First-principles data

α-cristobalite SiO$_{2}$ (101) with silanol number α$_{OH}$ = 4.9 nm⁻² (single silanols), Ge atom (in C8H24GeO2SbSi2; bonded to 2 O and Sb, and to O of the surface) of the adsorbed product of the step O-Ge(OMe)3* + Sb(SiMe3)3 → O-Ge(OMe)2(Sb(SiMe3)2)* + SiMe3(OMe) (earlier: Ge(OMe)4 binds at O-H and loses OMe as MeOH), 0.61 nm⁻² coverage by PBEsol ΔSCF on r2SCAN+rVV10 geometries (remark: not checked against measurements; a 3p hole stands in for the 3d one; the product may have lower forms; less sure, as electrons probably drifted into a level that the hole pulls down) => core-level Ge 3d5/2 binding-energy shift (relative to Ge bonded to 4 O in gaseous Ge(OMe)4) -0.42 eV
hydroxylated monoclinic HfO$_{2}$ (-111) facet with 2.3 terminal OH and 2.3 μ-OH groups per nm², Ge atom (in Cl3Ge; bonded to 3 Cl, and to 3 O of the surface) of reacted GeCl4 (split into Cl3Ge (on Hf and O) and Cl (on Hf)), 0.76 nm⁻² coverage by HSE06 ΔSCF on r2SCAN+rVV10 geometries (remark: not checked against measurements; a 3p hole stands in for the 3d one; other products may be lower) => shift in Ge 3d5/2 core ionisation energy relative to germanium attached to 4 Cl in GeCl$_{4}$ gas -2.53 eV
uncovered (110) face of molybdenum, Ge atom (bonded to 4 Mo of the surface) of reacted GeCl4 (split into Ge (on Mo) and 4 × Cl (on Mo)), 0.89 nm⁻² coverage by PBEsol ΔSCF on r2SCAN+rVV10 geometries (remark: not checked against measurements; a 3p hole stands in for the 3d one; other products may be lower) => XPS chemical shift of Ge 3d5/2 vs. Ge bonded to 4 Cl in GeCl$_{4}$(g) (adsorbate-free surface work function added) -6.44 eV
gaseous germanium tetrabromide (GeBr4), Ge atom (bonded to 4 Br), isolated molecular species by all-electron r2SCAN ΔSCF on r2SCAN+rVV10 geometries => shift in Ge 3d5/2 core ionisation energy relative to germanium attached to 4 H in GeH$_{4}$ gas 1.95 eV